Computed values

crystal & space group & theory & result \\
\hline
Tl$_{4}$AlF$_{7}$ & No. 12 & r²SCAN+rVV10 & average Tl Bader charge 0.83 e; average Al Bader charge 2.64 e; average F Bader charge -0.85 e \\
Rb$_{5}$Pb$_{3}$Br$_{12}$ & No. 189 & r²SCAN+rVV10 & average Rb Bader charge 0.84 e; average Pb Bader charge 1.22 e; average Br Bader charge -0.66 e \\
Hf$_{5}$Co$_{4}$Ru & No. 123 & r2SCAN & average Hf Bader charge 1.41 e; average Co Bader charge -1.35 e; average Ru Bader charge -1.67 e \\
PdRhSe$_{3}$ & No. 148 & r2SCAN & average Pd Bader charge 0.29 e; average Rh Bader charge 0.32 e; average Se Bader charge -0.20 e \\